Simulation summary

| Compound | Symmetry | System | Method | Remark | Result | observed |
|---|---|---|---|---|---|---|
| HfRhNiCu | #47 | +0.8% biaxial strain in the (001) plane | PET-OMat-S (machine-learned potential) | - | frequency of the lowest Γ-point optical mode (negative values denote imaginary frequencies) 129.0 cm⁻¹ | - |
| BaSr<sub>3</sub>Li<sub>4</sub>Sb<sub>4</sub> | #12 | - | r²SCAN | - | average of the 3 shortest interatomic distances from the Li site 2.790 Å | - |
| Mo<sub>2</sub>CrMn<sub>3</sub> | #166 | +1% biaxial strain in the (0001) plane, other dimensions held | HSE | - | mean density of states in a window of roughly ±0.2 eV centred on E<sub>F</sub> 0.821 states/eV per atom; strain energy E<sub>s</sub> 0.643 meV per atom; average in-plane stress (σ<sub>xx</sub> + σ<sub>yy</sub>)/2 (tensile > 0) 2.911 GPa | - |
| W5Mo3 | P-4m2 | - | r2SCAN+SOC | - | V/N 16 Å3/atom | - |
| Cs4CuBr3 | Cmmm | - | HSE | - | computed E<sub>gap</sub> 2.8 eV | - |
| Ge<sub>4</sub>SnC<sub>3</sub> | #156 | - | DFT-LDA | - | mean density of states in a window of roughly ±0.2 eV centred on E<sub>F</sub> 0.188 states/eV per atom | - |
| Mg<sub>3</sub>BN<sub>3</sub> | #194 | +1.5% biaxial strain in the (0001) plane | PET-MAD-S 1.6 (machine-learned potential) | - | strain energy E<sub>s</sub> 3.407 meV per atom; average in-plane stress (σ<sub>xx</sub> + σ<sub>yy</sub>)/2 (tensile > 0) 2.860 GPa | - |
| CuInSTe | #24 | - | MACE-MPA-0+D3(BJ) (machine-learned potential) | - | bulk modulus B<sub>0</sub> 57 GPa | - |
| Sc3Se2S2 | C2/m | - | r²SCAN | - | distance from sulfur to the closest atom in its first coordination shell 2.615 Å; maximum first-shell S–neighbour separation r<sub>max</sub> 2.628 Å | - |
| CaMgSe<sub>2</sub> | #123 | - | HSE | - | computed E<sub>g</sub>^dir 2.281 eV | - |
| AlTe | #225 | +1.5% uniaxial strain along [001], other dimensions held | DFT-LDA | - | computed E<sub>gap</sub> 0.0 eV | - |
| Ga2S2Te | I41md | - | mBEEF | - | formation energy per atom -0.6 eV atom⁻¹ | - |
| In<sub>3</sub>NO<sub>3</sub> | #166 | - | r²SCAN | - | V/N 14 Å3/atom | - |
| CdSnZn<sub>2</sub>Te<sub>4</sub> | #12 | +2% biaxial strain in the (010) plane | r²SCAN | without LO-TO splitting | highest-frequency Γ mode without LO–TO splitting 140 cm⁻¹ | - |
| zinc-blende AlAs | F-43m | -0.5% biaxial strain in the (111) plane | r²SCAN | - | strain energy E<sub>s</sub> 0.632 meV per atom; average in-plane stress (σ<sub>xx</sub> + σ<sub>yy</sub>)/2 (tensile > 0) -0.886 GPa | - |
| AuCd<sub>2</sub>GaO<sub>4</sub> | #121 | - | HSE | - | V/N 15 Å3/atom | - |
| Si<sub>4</sub>Ge<sub>3</sub>Sn | #156 | - | TM | - | mean density of states in a window of roughly ±0.2 eV centred on E<sub>F</sub> 0.096 states/eV per atom | - |
| SnGe4C | I-4m2 | +1.5% biaxial strain in the (001) plane | GGA-PBEsol | - | V/N 21 Å3/atom | - |
| Cs<sub>5</sub>AuCl<sub>4</sub> | #139 | - | GGA-PBEsol | - | C<sub>13</sub> 4.42 GPa; C<sub>33</sub> 31.94 GPa; C<sub>44</sub> 3.48 GPa; polycrystalline Poisson's ratio ν (Hill average) 0.302; polycrystalline P-wave velocity 2.338 km s⁻¹; speed of sound (shear waves, polycrystal) 1.246 km s⁻¹ | - |
| AgAl<sub>5</sub> | #189 | - | HSE | - | formation energy per atom 0.1 eV atom⁻¹ | - |
| MgCdZn3Te5 | R3m | - | PET-MAD-S 1.6 (machine-learned potential) | - | formation energy per atom -0.7 eV atom⁻¹ | - |
| LuAlO<sub>3</sub> | #74 | - | HSE | - | computed E<sub>gap</sub> 6.3 eV | - |
| HgV<sub>2</sub>O<sub>6</sub> | #38 | - | r2SCAN+D3(BJ)-ATM | - | formation energy per atom -1.9 eV atom⁻¹ | - |
| Zr<sub>3</sub>SnO<sub>8</sub> | #71 | - | r²SCAN | - | bulk modulus B<sub>0</sub> 213 GPa | - |
| VSe2 | R-3m | on the lattice of TaSe2 | PBEsol+DMFT | - | maximum long-time d-shell magnetic moment in the paramagnetic phase 0.801 Bohr magnetons; maximum instantaneous local moment of a d shell 1.970 Bohr magnetons; quasiparticle mass enhancement factor m*/m<sub>b</sub> 1.800 | - |
| HfGeN<sub>2</sub>O | #107 | - | MACE-MPA-0 (machine-learned potential) | without LO-TO splitting | highest-frequency Γ mode without LO–TO splitting 801 cm⁻¹ | - |
| Ti<sub>2</sub>CuPd<sub>5</sub> | #139 | -3.6% biaxial strain in the (001) plane, other dimensions held | r²SCAN | without LO-TO splitting | highest-frequency Γ mode without LO–TO splitting 288 cm⁻¹ | - |
| CoTiO3 | R-3 | - | BLYP | doubtful: it includes the strain energy of another functional's geometry | formation energy per atom -2.3 eV atom⁻¹ | formation enthalpy -1207.5 kJ/mol (trigonal, 298 K) |
| Rb2Mg2PBi | P4mm | - | vdW-DF3-opt1 | doubtful: it includes the strain energy of another functional's geometry | formation energy per atom -0.6 eV atom⁻¹ | - |
| Au<sub>2</sub>Sc<sub>2</sub>SeS<sub>3</sub> | #8 | - | SCAN | doubtful: it includes the strain energy of another functional's geometry | formation energy per atom -1.2 eV atom⁻¹ | - |
| ZrTi<sub>5</sub>W<sub>2</sub>Zn<sub>4</sub> | #139 | - | PET-OMat-S (machine-learned potential) | without LO-TO splitting | highest-frequency Γ mode without LO–TO splitting 270 cm⁻¹ | - |
| MoAsP | #12 | - | GGA-PBEsol | without LO-TO splitting | highest-frequency Γ mode without LO–TO splitting 350 cm⁻¹ | - |